Simulation summary

Compound; Space group; Method; Result
rhombohedral CaPu2F7; R-3m; r²SCAN; calculated band gap 0.0 eV
ThCr2Si2-type PrCo2P2; -; r²SCAN; "absorption of a small sphere in water (400 to 700 nm) 19 μm²/μm³; absorption of a small sphere in water (700 to 1350 nm) 7.6 μm²/μm³"